Q: What does PBE0-D3(BJ)/SMD//B3LYP-D4 with no outer waters give for the aqueous conversion of [Ce(H2PO4)2(H2O)6]⁺ (square antiprismatic, doublet, ligand bound by 2 phosphoryl O, protonated at phosphoryl O ×4) to [Ce(H2PO4)2(H2O)5]⁺ (capped trigonal prismatic, doublet, ligand bound by 2 phosphoryl O, protonated at phosphoryl O ×4) (balanced by liquid water; ligand, in any protonation state: phosphate) (remark: not checked against measurements)?
A: The standard Gibbs energy change at 25 °C is 4.5 kJ mol⁻¹.

Task: estimate the r2SCAN-D4/SMD//B3LYP-D4 result for HF2⁻-mediated Ta–O bond breaking with NH4⁺ participation in the Ta2O5 model compound TaO(OH)2-OTaO(OH)2 in water (3 additional explicit water molecules, 1 M preassociated etchant, incoming ligand binds to the metal first) (remark: this method missed its lab check; in ωB97M-V/SMD it lies below a neighboring minimum, so is no barrier from that side; includes the metal's uptake of water; the metal may hold too few waters; forms with a further bridge, which can be much lower, were left out).
Answer: first transition-state free energy with respect to infinitely separated reactants (tantalum–fluorine bond formation and hydrogen transfer, 25 °C) -72.8 kJ mol⁻¹